Computed values

Crystal & Space group & Theory & Wavelength (dip in reflectance) [nm] & Reflectance (dip in reflectance) [%] \\
\hline
MnCoNiZn & F-43m & r2SCAN & 460 & 42 \\
FrInTe & Cmcm & r²SCAN+rVV10 & 660 & 20 \\
Hf3Rh4Zn & P4/mmm, tetragonal & r2SCAN & 530 & 37 \\
Mg2RhAu & Fm-3m, cubic & r2SCAN & 520 & 45 \\
V2CrPd & P4/mmm, tetragonal & r2SCAN & 610 & 53 \\
CaNiGa3 & I4mm, tetragonal & r2SCAN & 460 & 43 \\
Mg2NiPdGe2 & Ibam, orthorhombic & r2SCAN & 450 & 35 \\
Sc4Ir5Ga & P4/mmm & r2SCAN & 410 & 32 \\
Mg6NiBi2 & P-62m, hexagonal & r2SCAN & 490 & 60 \\
La3SbN & P63/mmc, hexagonal & r²SCAN+rVV10 & 550 & 27 \\
Ba3AuIn3Ge2 & P-62m, hexagonal & r2SCAN & 520 & 53 \\
BaRuIn2Ga & P4/mmm, tetragonal & r2SCAN & 410 & 43 \\
ScRhPd2 & P4/mmm, tetragonal & r2SCAN & 600 & 46 \\
La2AuC2 & C2/c & r2SCAN & 440 & 19 \\
MgNi4Al3 & R-3m, rhombohedral & r2SCAN & 520 & 38 \\
Sc3RuCu2 & P4/mmm, tetragonal & r2SCAN & 410 & 33 \\
CsMn2P2 & I4/mmm, tetragonal & r2SCAN & 520 & 24 \\
La6CuSe5 & C2/m, monoclinic & r²SCAN+rVV10 & 530 & 13 \\
LaY4Ag5 & P4/mmm & r2SCAN & 520 & 37 \\
Nb2RuB2 & P4/mnc, tetragonal & r2SCAN & 470 & 50 \\
Mg2Al3B10 & P6/mmm & r2SCAN & 390 & 16 \\
TaNi4Ir & F-43m & r2SCAN & 420 & 56 \\
Ca2CuAu3Ge4 & P-4m2 & r2SCAN & 510 & 36 \\
cerium metal (Ce) & Cmcm, orthorhombic & r2SCAN & 480 & 65 \\